First-principles data

PBE run on Cu (Fm-3m) finished: elastic stiffness coefficient c44 = 81.92 GPa; vs observed: C44 = 75.4 GPa (cubic, single crystal, 298 K)